First-principles data

| crystal | space group | case | functional | remark | result | measured |
|---|---|---|---|---|---|---|
| BiTlLi2Cl6 | R-3 | Na_Li, 1 in 6 | DFT-PBEsol | - | unit-cell parameter a 6.644 angstrom; c-axis lattice parameter 22.61 angstrom; average distance from the dopant site to its 6 nearest neighbors 2.751 angstrom; per-atom volume change ΔV/V0 1.881 % | - |
| rock-salt indium arsenide | Fm-3m | W_In, 1 in 16 | DFT-r2SCAN | doubtful | ΔE_sub 1.22 eV | - |
| MnCo3Al2 | P-3m1 | Ga substituting for Al (site 3 of 3), 1 in 12 | DFT-r2SCAN | doubtful | unit-cell parameter a 4.015 angstrom; c-axis lattice parameter 9.854 angstrom; average distance from the dopant site to its 8 nearest neighbors 2.455 angstrom; per-atom volume change ΔV/V0 0.466 % | - |
| CdPb2SeTe2 | Imm2 | (100) facet, 8.7 Å film | DFT-PBEsol | - | surface formation energy 0.33 J/m² | - |
| ordered Mg0.25Zn0.75Se0.5Te0.25S0.25 | Cm | - | PBEsol+D3 | - | hole conductivity effective mass (directional harmonic mean) 0.300 m₀; excess enthalpy over a mechanical mixture of Cmm2 MgZn3Se2Te2 and Cmm2 MgZn3Se2S2 14.98 meV per atom | - |
| Mo2Nb2TaSi10 | Fmmm | Nb_Mo^{×}, 45-atom cell | r²SCAN+rVV10 | - | DOS near EF (about ±0.4 eV) 0.261 states/eV per atom | - |
| ordered spinel Al5LiO8 | - | - | DFT-r2SCAN | - | unit-cell parameter a 7.906 angstrom | a = 7.907 Å (cubic primitive, low-temperature form, stable below 1295 C) |
| W2B3 | Imm2 | - | PET-OMAD-S (machine-learned potential) | - | Voigt–Reuss–Hill shear modulus 189.5 GPa; aggregate Young's modulus Y (VRH) 472.1 GPa; VRH Poisson's ratio 0.246; longitudinal acoustic velocity (polycrystalline average) 6.389 km/s; vt (polycrystal) 3.710 km/s; Debye temperature (elastic) 575.6 K | - |